First-principles data

Q: What does HSE06 give for a Ga dangling bond (backed by two As and one O) with Si in place of the Ga near the interface of Al2O3 on cation-terminated In0.5Ga0.5As(001) (0.3 Å into the In0.5Ga0.5As from interface 2, the lower cation-terminated (001) face of In0.5Ga0.5As against Al2O3) (remark: one site in one model; one charge is only metastable; this method missed its lab check)?
A: The +1/0 trap level above the In0.5Ga0.5As valence band edge is 0.67 eV, the 0/-1 trap level above the In0.5Ga0.5As valence band edge is 1.44 eV and the -1/-2 trap level above the In0.5Ga0.5As valence band edge is 1.57 eV.